* wurtzite AlN co-doped with Zn (16.7% of cation sites) and Zr (16.7% of cation sites), film orientation (0001), 0% biaxial strain, single quasi-random Al32Zn8Zr8N48 supercell, lowest unconstrained path located for switching 48 formula units: HSE06 on r²SCAN+rVV10 geometries (remark: not checked against measurements) energy barrier to polarisation reversal, ΔEb 71.1 meV per formula unit
* polar orthorhombic (Pca21) ZrO2, film orientation (101), -1% biaxial strain, lowest unconstrained path located for switching 32 formula units: PBEsol (remark: not checked against measurements; its saddle is one of uniform reversal) energy barrier to polarisation reversal, ΔEb 44.7 meV per formula unit